First-principles data

Task: estimate the r²SCAN result for the (0001) surface of Li2Zr3N4 (P3m1).
Answer: γ_surf 0.22 J m-2

Q: What does r²SCAN give for the (0001) surface of K4Mo14N21 (P-6)?
A: The γ_surf is 0.70 J m-2.

Task: estimate the r²SCAN result for a (11-1) slab of Zr3TeO8 (P1).
Answer: γ_surf 0.95 J m-2

Task: estimate the r2SCAN+rVV10 result for the (110) surface of Al2SbAs (Pmc21).
Answer: γ_surf 0.73 J m-2

Q: What does r2SCAN+rVV10 give for a (0001) slab of Ca3Mg2Te5 (P63/mmc)?
A: The γ_surf is 0.69 J m-2.

Q: What does r²SCAN give for a (001) slab of Zr6RuO (P-1)?
A: The γ_surf is 1.78 J m-2.

Task: estimate the r²SCAN result for a (011) slab of MgAs (Pbca).
Answer: γ_surf 0.71 J m-2

Task: estimate the PBEsol result for the (110) surface of Ti2WNi (Fm-3m) (no spin).
Answer: γ_surf 2.57 J m-2

Task: estimate the r²SCAN result for the (131) surface of ThHf2N4 (Cmcm).
Answer: γ_surf 1.54 J m-2

Q: What does r²SCAN give for a (001) slab of Sc4Ti2C5 (C2/m)?
A: The γ_surf is 1.51 J m-2.

Q: What does r²SCAN give for a (102) slab of V3WRe5Al (I4/mmm)?
A: The γ_surf is 3.62 J m-2.

Q: What does PBEsol give for the (10-12) surface of ScZrRe3Al (P63mc)?
A: The γ_surf is 2.73 J m-2.